AgPdAl2O4 (No. 166) was studied in r2SCAN, where its resistivity–MFP product equals 48.2 10⁻¹⁶ Ω m², its best-axis ρλ product equals 32.2 10⁻¹⁶ Ω m² and its transport spin polarisation P_t (negative for minority spin) equals 0.00 %.
TiPd3 (No. 194) was studied in PBEsol, where its resistivity–MFP product equals 28.5 10⁻¹⁶ Ω m², its best-axis ρλ product equals 17.9 10⁻¹⁶ Ω m², its ρ × λ (worst-case axis) equals 40.5 10⁻¹⁶ Ω m² and its transport spin polarisation P_t (negative for minority spin) equals 0.00 %.
Within r2SCAN, HfTaAl6 (No. 107) is found to have a resistivity–MFP product of 16.3 10⁻¹⁶ Ω m², a best-axis ρλ product of 13.8 10⁻¹⁶ Ω m², a ρ × λ (worst-case axis) of 25.6 10⁻¹⁶ Ω m² and a transport spin polarisation P_t (negative for minority spin) of 0.00 %.
Within r2SCAN+D4, PtAu4H (R-3m) is found to have a resistivity–MFP product of 10.2 10⁻¹⁶ Ω m², a best-axis ρλ product of 7.6 10⁻¹⁶ Ω m², a ρ × λ (worst-case axis) of 32.6 10⁻¹⁶ Ω m² and a transport spin polarisation P_t (negative for minority spin) of 0.00 %.
Within r2SCAN, K4AuO (Cmcm) is found to have a resistivity–MFP product of 81.2 10⁻¹⁶ Ω m², a best-axis ρλ product of 45.3 10⁻¹⁶ Ω m², a ρ × λ (worst-case axis) of 311.6 10⁻¹⁶ Ω m² and a transport spin polarisation P_t (negative for minority spin) of 0.00 %.
Cu6Al2Si (No. 71) was studied in r2SCAN, where its resistivity–MFP product equals 12.1 10⁻¹⁶ Ω m², its best-axis ρλ product equals 9.7 10⁻¹⁶ Ω m², its ρ × λ (worst-case axis) equals 18.3 10⁻¹⁶ Ω m² and its transport spin polarisation P_t (negative for minority spin) equals 0.00 %.
Within r2SCAN+rVV10, In7Se2S7 (C2/m) is found to have a resistivity–MFP product of 34.6 10⁻¹⁶ Ω m², a best-axis ρλ product of 21.2 10⁻¹⁶ Ω m², a ρ × λ (worst-case axis) of 62.0 10⁻¹⁶ Ω m² and a transport spin polarisation P_t (negative for minority spin) of 0.00 %.
Zn19Ta14Te18S4 (No. 115) was studied in r2SCAN, where its resistivity–MFP product equals 73.7 10⁻¹⁶ Ω m², its best-axis ρλ product equals 49.2 10⁻¹⁶ Ω m² and its transport spin polarisation P_t (negative for minority spin) equals 0.00 %.
Within r2SCAN, Sr3Ti3O8 (Pmmm) is found to have a resistivity–MFP product of 32.3 10⁻¹⁶ Ω m², a best-axis ρλ product of 19.1 10⁻¹⁶ Ω m², a ρ × λ (worst-case axis) of 74.7 10⁻¹⁶ Ω m² and a transport spin polarisation P_t (negative for minority spin) of 26 %.
K2HfTe2Cl (No. 164) was studied in r2SCAN+rVV10, where its resistivity–MFP product equals 34.8 10⁻¹⁶ Ω m², its best-axis ρλ product equals 23.2 10⁻¹⁶ Ω m² and its transport spin polarisation P_t (negative for minority spin) equals 4 %.